1. BaP8 (P-1, No. 2): r2SCAN meta-GGA vib. free energy (50 K) 49 meV atom⁻¹, vib. free energy (100 K) 46 meV atom⁻¹, vib. free energy (200 K) 32 meV atom⁻¹, vib. free energy (298 K) 10 meV atom⁻¹, vib. free energy (600 K) -99 meV atom⁻¹, vib. free energy (1000 K) -301 meV atom⁻¹
2. Cu2MnGeSe4 (Pmn21): r2SCAN meta-GGA vib. free energy (50 K) 27 meV atom⁻¹, vib. free energy (100 K) 22 meV atom⁻¹, vib. free energy (200 K) 0.0 meV atom⁻¹, vib. free energy (298 K) -34 meV atom⁻¹, vib. free energy (600 K) -180 meV atom⁻¹, vib. free energy (1000 K) -433 meV atom⁻¹
3. MnOF (P41212, No. 92): r2SCAN+U vib. free energy (50 K) 62 meV atom⁻¹, vib. free energy (100 K) 61 meV atom⁻¹, vib. free energy (200 K) 53 meV atom⁻¹, vib. free energy (298 K) 38 meV atom⁻¹, vib. free energy (600 K) -47 meV atom⁻¹, vib. free energy (1000 K) -216 meV atom⁻¹
4. Sr2CuRhO6 (I4/m, No. 87): r2SCAN meta-GGA vib. free energy (50 K) 53 meV atom⁻¹, vib. free energy (100 K) 51 meV atom⁻¹, vib. free energy (200 K) 40 meV atom⁻¹, vib. free energy (298 K) 20 meV atom⁻¹, vib. free energy (600 K) -81 meV atom⁻¹, vib. free energy (1000 K) -271 meV atom⁻¹
5. La2CrO6 (C2/c): r2SCAN meta-GGA vib. free energy (50 K) 64 meV atom⁻¹, vib. free energy (100 K) 62 meV atom⁻¹, vib. free energy (200 K) 50 meV atom⁻¹, vib. free energy (298 K) 30 meV atom⁻¹, vib. free energy (600 K) -67 meV atom⁻¹, vib. free energy (1000 K) -252 meV atom⁻¹
6. ilmenite-type lithium metatantalate: r2SCAN meta-GGA vib. free energy (50 K) 68 meV atom⁻¹, vib. free energy (100 K) 66 meV atom⁻¹, vib. free energy (200 K) 57 meV atom⁻¹, vib. free energy (298 K) 41 meV atom⁻¹, vib. free energy (600 K) -45 meV atom⁻¹, vib. free energy (1000 K) -214 meV atom⁻¹
7. MoI3 (molybdenum(III) iodide) (P63/mcm, No. 193): r2SCAN+U+rVV10 vib. free energy (50 K) 18 meV atom⁻¹, vib. free energy (100 K) 9 meV atom⁻¹, vib. free energy (200 K) -22 meV atom⁻¹, vib. free energy (298 K) -65 meV atom⁻¹, vib. free energy (600 K) -242 meV atom⁻¹, vib. free energy (1000 K) -535 meV atom⁻¹
8. SrAu2F8 (I-4, No. 82): r2SCAN meta-GGA vib. free energy (50 K) 48 meV atom⁻¹, vib. free energy (100 K) 44 meV atom⁻¹, vib. free energy (200 K) 26 meV atom⁻¹, vib. free energy (298 K) 0.0 meV atom⁻¹, vib. free energy (600 K) -121 meV atom⁻¹, vib. free energy (1000 K) -337 meV atom⁻¹